First-principles data

Cd2PbGeAs4 (I-4, tetragonal) was studied in PET-OMat-S (machine-learned potential), where its atomic volume equals 28.8 A^3/atom.